Ti5Ru6Zn [Immm, no. 71] | DFT (r2SCAN) | lattice constant a 4.315 Å | lattice constant b 6.128 Å | lattice constant c 12.89 Å
MgCdZn4S6 [P3m1, no. 156], neutral interstitial H atom (H_i), 36 atoms/cell | DFT (r2SCAN) | largest shift of a host atom 0.519 Å
GeSi12C3 [Cm], N substituting for C (site 1 of 3), 1 in 6 | DFT (r2SCAN) (remark: doubtful: the cells may differ in a second way, such as a distortion that only some of them made, so their differences needn't come from the stated change) | density of states within about 0.4 eV of the Fermi level 0.093 states/eV per atom
CoHfF6 [Fm-3m], Fe substituting for Co, 1 in 4 | PBEsol+DMFT | largest lasting moment of a d shell in the paramagnet 3.899 μB | largest instantaneous moment of a d shell 3.912 μB
CsCl-type CoSi [Pm-3m], Zn substituting for Co, 6.25% Zn | PBEsol+DMFT | largest lasting moment of a d shell in the paramagnet 0.273 μB | largest instantaneous moment of a d shell 1.320 μB
CeTi2O6 [P-31m, no. 162], (11-20)-oriented surface, 10.1 Å slab | r2SCAN+rVV10 | surface energy 1.3 J/m2
ZrFePd4 [F-43m] | PBEsol+DMFT | largest lasting moment of a d shell in the paramagnet 2.895 μB | largest instantaneous moment of a d shell 2.942 μB
TiNbCo6 [Fm-3m, no. 225], substitutional Zr on the Ti site (Zr_Ti), on 1 of 4 sublattice sites | MACE-MPA-0 (machine-learned potential) | substitution energy 0.5 eV